RPBE-D3//r²SCAN+rVV10 run on 1,2,4-triazole adsorbed on Si(100)-(2×1), with one Cl on each dimer atom, coverage 0.85 per nm², intact (remark: not checked against measurements) finished: adsorption energy (negative if bound) = -0.24 eV
vdW-DF2 run on 1,3-cyclohexadiene adsorbed on bare Cu(111), coverage 1.14 per nm², intact (remark: the same calculation in r2SCAN+rVV10 missed its lab check) finished: adsorption energy (negative if bound) = -0.49 eV